Calculated properties

Crystal  Case  Functional  Remark  Result
clean Ru(0001) surface  surface Ru atom (bonded to H and 9 Ru; level with the adsorbate-free surface's top heavy atom; one of 2 alike) beside reacted trisilylamine (split into H6NSi3 (on Ru) and 3 × H (on Ru)), coverage 0.99 per nm²  PBEsol ΔSCF on r²SCAN+rVV10 geometries  its lab check passed, but had no case like this; other products may be lower  binding energy E_b of the ruthenium 3d5/2 level with respect to the Fermi energy after calibration to one experimental line 279.71 eV; ΔE_B(Ru 3d5/2) relative to the substrate line -0.28 eV
clean (110)-oriented RuAl surface  surface Ru atom (bonded to 6 Al and 4 Ru, and to Mo of the adsorbate; 0.3 Å below the adsorbate-free surface's top heavy atom) beside intact adsorbed MoF6, coverage 1.00 per nm²  r²SCAN ΔSCF on r²SCAN+rVV10 geometries  its lab check passed, but had no case like this; partly dissociated, with a bond stretched by over 18%; its calibration, in a metal, may not carry over; at best metastable, as a reacted form is lower  binding energy E_b of the ruthenium 3d5/2 level with respect to the Fermi energy after calibration to one experimental line 279.23 eV